Cs3HS2O8 (space group C2/m, no. 12) | r²SCAN shifted to the HSE06 gap | index of refraction at 589 nm for light polarized 32° from the c-axis 1.57 | refractive index at 589 nm for light polarized along b 1.59 | n (λ = 589 nm, E at 11° to a) 1.61
C12H14N4O6 (space group P-1) | r²SCAN+rVV10 shifted to the HSE06 gap | refractive index at 589 nm in a direction 31° from the b axis 1.57 | n (λ = 589 nm, E at 50° to a) 1.76 | index of refraction at 589 nm for light polarized 28° from the c-axis 1.85
PbAlCl5 (space group C2/c, no. 15) | r²SCAN shifted to the HSE06 gap with spin–orbit coupling | refractive index at 589 nm for light polarized along b 1.81 | refractive index at 589 nm for light polarized almost perpendicular to the bc plane 1.81 | index of refraction at 589 nm for light polarized 3° from the c-axis 2.02
Be2ICl3 (space group Cm, no. 8) | r²SCAN+rVV10 shifted to the HSE06 gap | n (λ = 589 nm, E at 22° to a) 1.71 | index of refraction at 589 nm for light polarized 47° from the c-axis 1.79 | refractive index at 589 nm for light polarized along b 1.79
orthorhombic Sm2TiO5 | r²SCAN shifted to the HSE06 gap | a-axis refractive index at 589 nm 2.02 | refractive index at 589 nm for light polarized along b 2.01 | refractive index for 589 nm light polarised parallel to the c-axis 2.03
KBiCdCl6 (space group P-31c, no. 163) | r²SCAN shifted to the HSE06 gap with spin–orbit coupling | index of refraction at 589 nm for light polarized perpendicular to the c-axis 1.95 | refractive index for 589 nm light polarised parallel to the c-axis 1.91
K3PmHo2Se6 (space group C2/m, no. 12) | r²SCAN+rVV10 shifted to the HSE06 gap | n(589 nm, E ⊥ ab) 2.31 | refractive index at 589 nm for light polarized along b 2.49 | a-axis refractive index at 589 nm 2.49
C16H10BrFO (space group P-1, no. 2) | r²SCAN+rVV10 shifted to the HSE06 gap | refractive index at 589 nm nearly normal to the ac plane 1.59 | n (λ = 589 nm, E at 29° to a) 2.05 | index of refraction at 589 nm for light polarized 34° from the c-axis 2.49
C14H14MnN2O5S2 (space group C2/c) | r²SCAN+rVV10 shifted to the HSE06 gap | index of refraction at 589 nm for light polarized 31° from the c-axis 1.60 | refractive index at 589 nm for light polarized along b 1.83 | n (λ = 589 nm, E at 34° to a) 1.95
C4H12N12Na2O6 (space group C2/m, no. 12) | r²SCAN+rVV10 shifted to the HSE06 gap | n (λ = 589 nm, E at 28° to a) 1.47 | index of refraction at 589 nm for light polarized 24° from the c-axis 1.76 | refractive index at 589 nm for light polarized along b 2.00
C14H22CoN4O10 (space group P-1, no. 2) | r²SCAN+rVV10 shifted to the HSE06 gap | n (λ = 589 nm, E at 24° to a) 1.49 | index of refraction at 589 nm for light polarized 13° from the c-axis 1.71 | refractive index at 589 nm in a direction 13° from the b axis 1.72
Li2PbPaBr8 (space group P-1, no. 2) | r²SCAN+rVV10 shifted to the HSE06 gap | refractive index at 589 nm in a direction 32° from the b axis 1.83 | index of refraction at 589 nm for light polarized 35° from the c-axis 1.89 | n (λ = 589 nm, E at 49° to a) 1.91
K2Tl2ZnF6 (space group C2/m, no. 12) | r²SCAN shifted to the HSE06 gap | refractive index n for 589 nm light polarised almost normal to the a–b plane 1.68 | refractive index at 589 nm for light polarized along b 1.68 | n (λ = 589 nm, E at 5° to a) 1.73
TlRe3Se4Cl2 (space group P-1, no. 2) | r²SCAN+rVV10 shifted to the HSE06 gap | index of refraction at 589 nm for light polarized 18° from the c-axis 3.17 | refractive index at 589 nm in a direction 39° from the b axis 3.29 | n (λ = 589 nm, E at 13° to a) 3.52
Li2AmSiO4 (space group I-42m, no. 121) | r²SCAN shifted to the HSE06 gap | index of refraction at 589 nm for light polarized perpendicular to the c-axis 2.02 | refractive index for 589 nm light polarised parallel to the c-axis 2.00
Na3Fe(CO3)(PO4) (space group P21/m, no. 11) | r²SCAN+U shifted to the HSE06 gap | refractive index at 589 nm for light polarized along b 1.58 | n (λ = 589 nm, E at 8° to a) 1.64 | refractive index n for 589 nm light polarised almost normal to the a–b plane 1.65
Cu3I2Cl (space group Imm2, no. 44) | r²SCAN+rVV10 shifted to the HSE06 gap | a-axis refractive index at 589 nm 2.35 | refractive index at 589 nm for light polarized along b 2.36 | refractive index for 589 nm light polarised parallel to the c-axis 2.35
Cs2LaCeS4 (space group P-3m1) | r²SCAN+rVV10 shifted to the HSE06 gap | index of refraction at 589 nm for light polarized perpendicular to the c-axis 2.08 | refractive index for 589 nm light polarised parallel to the c-axis 2.00
SrNiCr2O8 (space group R-3) | r²SCAN+U shifted to the HSE06 gap | index of refraction at 589 nm for light polarized perpendicular to the c-axis 2.34 | refractive index for 589 nm light polarised parallel to the c-axis 2.26
PbGaF5 (space group C2/c, no. 15) | r²SCAN shifted to the HSE06 gap with spin–orbit coupling | n (λ = 589 nm, E at 26° to a) 1.62 | refractive index at 589 nm for light polarized along b 1.63 | index of refraction at 589 nm for light polarized 45° from the c-axis 1.65
K2TlNpF8 (space group I-4m2, no. 119) | r²SCAN shifted to the HSE06 gap | index of refraction at 589 nm for light polarized perpendicular to the c-axis 1.65 | refractive index for 589 nm light polarised parallel to the c-axis 2.05
RbHoSeS (space group R3m) | r²SCAN+rVV10 shifted to the HSE06 gap | index of refraction at 589 nm for light polarized perpendicular to the c-axis 2.37 | refractive index for 589 nm light polarised parallel to the c-axis 2.24
TlYBi2O6 (space group R3, no. 146) | r²SCAN shifted to the HSE06 gap | index of refraction at 589 nm for light polarized perpendicular to the c-axis 2.42 | refractive index for 589 nm light polarised parallel to the c-axis 2.31
TlNi2SbO6 (space group R3, no. 146) | r²SCAN+U shifted to the HSE06 gap | index of refraction at 589 nm for light polarized perpendicular to the c-axis 2.37 | refractive index for 589 nm light polarised parallel to the c-axis 2.29